- monoclinic HfO2(-111), starting from the bare surface, with 2 Cl put in place of O at 3.1 per nm², recoil ejection of HfCl from the surface, outward normal kick, whole HfCl moiety with shared ligands, anchored by 4 Hf-O, 1 Hf-Cl and 1 Cl-Hf bonds, Hf 2.33 Å below the highest atom, 1.31 nm² cell, 0 K: r2SCAN meta-GGA (remark: not checked against measurements) frozen-atom removal energy (to take neutral HfCl far away with every atom frozen) 19.80 eV